{"formula": "InGaZnO4 (amorphous, quench rate = 270 K/ps)", "case": "Zn atom (bonded to 4 O; 3.92 Å from the defect) at an O vacancy (charge +2; the missing O was bonded to 2 Ga and 1 Zn; nearest metals Ga at 2.1 Å, Ga at 2.7 Å, Zn at 2.7 Å, Ga at 3.4 Å and Zn at 3.9 Å)", "xc": "HSE06 on r²SCAN geometries", "remark": "such values missed their lab check; a learned potential made the glass", "C_Q (e²qQ/h) of ⁶⁷Zn [MHz]": -27.8}